VTiN (P3m1) / PBEsol / elastic constant C13: 110.2 GPa / elastic constant C33: 457.7 GPa / elastic constant C44: 96.29 GPa / free-carrier plasma energy averaged over all directions: 2.123 eV / ωp (basal plane): 2.018 eV / Drude plasma energy ħω_p along the c axis: 2.321 eV
MgCdZn2O4 (I-42m) / PBEsol / elastic constant C13: 115.4 GPa / elastic constant C33: 141.9 GPa / elastic constant C44: 52.24 GPa / ν_VRH: 0.379 / longitudinal wave velocity of the polycrystalline aggregate: 5.636 km s⁻¹ / polycrystalline transverse sound velocity: 2.487 km s⁻¹
Na2Li2CaP2 (R-3m) / PBEsol / elastic constant C13: 21.33 GPa / elastic constant C33: 51.22 GPa / elastic constant C44: 28.44 GPa / ν_VRH: 0.200 / longitudinal wave velocity of the polycrystalline aggregate: 6.207 km s⁻¹ / polycrystalline transverse sound velocity: 3.800 km s⁻¹
ZnPbSe2 (R3m) / rVV10 / elastic constant C13: 23.35 GPa / elastic constant C33: 73.39 GPa / elastic constant C44: 9.50 GPa / ν_VRH: 0.340
TiCdBr6 (R-3) / BEEF-vdW / elastic constant C13: 12.98 GPa / elastic constant C33: 42.14 GPa / elastic constant C44: 9.63 GPa / ν_VRH: 0.275 / longitudinal wave velocity of the polycrystalline aggregate: 2.789 km s⁻¹ / polycrystalline transverse sound velocity: 1.554 km s⁻¹
Fe6SiGe2 (P-62m) / r2SCAN / elastic constant C13: 137.8 GPa / elastic constant C33: 205.6 GPa / elastic constant C44: 91.29 GPa / max. atomic spin moment ms: 2.658 μ_B / ν_VRH: 0.331 / longitudinal wave velocity of the polycrystalline aggregate: 5.844 km s⁻¹
Cd2NiRh (P4/mmm) / HSE06 / elastic constant C13: 115.5 GPa / elastic constant C33: 173.5 GPa / elastic constant C44: 87.11 GPa / ν_VRH: 0.317 / longitudinal wave velocity of the polycrystalline aggregate: 4.520 km s⁻¹ / polycrystalline transverse sound velocity: 2.341 km s⁻¹
AlCdSbSe (R3m) / PBEsol / elastic constant C13: 32.38 GPa / elastic constant C33: 95.98 GPa / elastic constant C44: 19.14 GPa / ν_VRH: 0.312 / longitudinal wave velocity of the polycrystalline aggregate: 4.069 km s⁻¹ / polycrystalline transverse sound velocity: 2.125 km s⁻¹
CdNa2STe (P3m1) / SOGGA / elastic constant C13: 17.57 GPa / elastic constant C33: 34.04 GPa / elastic constant C44: 16.12 GPa / ν_VRH: 0.283 / longitudinal wave velocity of the polycrystalline aggregate: 3.435 km s⁻¹ / polycrystalline transverse sound velocity: 1.890 km s⁻¹
Pb2TeI2 (R-3m) / optB88-vdW / elastic constant C13: 12.84 GPa / elastic constant C33: 24.40 GPa / elastic constant C44: 9.99 GPa / ν_VRH: 0.281
Ga4InP3As2 (R3m) / PBEsol / elastic constant C13: 36.92 GPa / elastic constant C33: 152.4 GPa / elastic constant C44: 37.85 GPa / ν_VRH: 0.255 / Vickers hardness HV from an empirical formula: 6.532 GPa / longitudinal wave velocity of the polycrystalline aggregate: 5.249 km s⁻¹
NbAl2LiO6 (R3) / r2SCAN / elastic constant C13: 79.05 GPa / elastic constant C33: 290.1 GPa / elastic constant C44: 78.41 GPa / ν_VRH: 0.279 / longitudinal wave velocity of the polycrystalline aggregate: 8.181 km s⁻¹ / polycrystalline transverse sound velocity: 4.532 km s⁻¹
tungsten digermanide (WGe2) (I4/mmm) / PBEsol / elastic constant C13: 96.15 GPa / elastic constant C33: 393.1 GPa / elastic constant C44: 153.2 GPa / ν_VRH: 0.197 / longitudinal wave velocity of the polycrystalline aggregate: 5.625 km s⁻¹ / polycrystalline transverse sound velocity: 3.454 km s⁻¹
AgPd2Zr (I4/mmm) / PBEsol / elastic constant C13: 141.1 GPa / elastic constant C33: 253.7 GPa / elastic constant C44: 89.69 GPa / free-carrier plasma energy averaged over all directions: 4.468 eV / ωp (basal plane): 4.543 eV / Drude plasma energy ħω_p along the c axis: 4.314 eV
Zr2CN4 (P-3m1) / r2SCAN / elastic constant C13: 115.0 GPa / elastic constant C33: 325.4 GPa / elastic constant C44: 12.90 GPa / ν_VRH: 0.412 / longitudinal wave velocity of the polycrystalline aggregate: 6.724 km s⁻¹ / polycrystalline transverse sound velocity: 2.605 km s⁻¹
KRbSe (P4_2/mmc) / PBEsol / elastic constant C13: 10.20 GPa / elastic constant C33: 28.33 GPa / elastic constant C44: 6.25 GPa / ν_VRH: 0.304 / longitudinal wave velocity of the polycrystalline aggregate: 3.030 km s⁻¹ / polycrystalline transverse sound velocity: 1.609 km s⁻¹
MgCa2Se3 (P-3m1) / PBEsol / elastic constant C13: 35.65 GPa / elastic constant C33: 97.86 GPa / elastic constant C44: 39.95 GPa / ν_VRH: 0.241 / longitudinal wave velocity of the polycrystalline aggregate: 5.064 km s⁻¹ / polycrystalline transverse sound velocity: 2.957 km s⁻¹
CuGePTe (R3m) / PBEsol / elastic constant C13: 47.78 GPa / elastic constant C33: 120.4 GPa / elastic constant C44: 28.41 GPa / ν_VRH: 0.399
GaPtRh2 (P4/mmm) / PBEsol / elastic constant C13: 224.2 GPa / elastic constant C33: 304.9 GPa / elastic constant C44: 141.8 GPa / free-carrier plasma energy averaged over all directions: 5.569 eV / ωp (basal plane): 5.344 eV / Drude plasma energy ħω_p along the c axis: 5.992 eV
RhIrNb2 (P4/mmm) / PBEsol / elastic constant C13: 193.8 GPa / elastic constant C33: 439.0 GPa / elastic constant C44: 131.4 GPa / free-carrier plasma energy averaged over all directions: 7.168 eV / ωp (basal plane): 7.604 eV / Drude plasma energy ħω_p along the c axis: 6.205 eV
AgPN2 (I-42d) / LDA / elastic constant C13: 180.0 GPa / elastic constant C33: 295.0 GPa / elastic constant C44: 108.3 GPa / ν_VRH: 0.323 / longitudinal wave velocity of the polycrystalline aggregate: 7.142 km s⁻¹ / polycrystalline transverse sound velocity: 3.652 km s⁻¹
AgLaCdCa (P4mm) / PBEsol / elastic constant C13: 38.87 GPa / elastic constant C33: 64.23 GPa / elastic constant C44: 29.31 GPa / free-carrier plasma energy averaged over all directions: 3.826 eV / ωp (basal plane): 4.285 eV / Drude plasma energy ħω_p along the c axis: 2.682 eV
CuIrV2 (P4/mmm) / PBEsol / elastic constant C13: 193.6 GPa / elastic constant C33: 266.2 GPa / elastic constant C44: 138.0 GPa / free-carrier plasma energy averaged over all directions: 5.901 eV / ωp (basal plane): 6.442 eV / Drude plasma energy ħω_p along the c axis: 4.633 eV
ZnMgSr2 (P4/mmm) / PBEsol+SOC / elastic constant C13: 19.20 GPa / elastic constant C33: 30.20 GPa / elastic constant C44: 22.48 GPa / ν_VRH: 0.244 / longitudinal wave velocity of the polycrystalline aggregate: 3.531 km s⁻¹ / polycrystalline transverse sound velocity: 2.054 km s⁻¹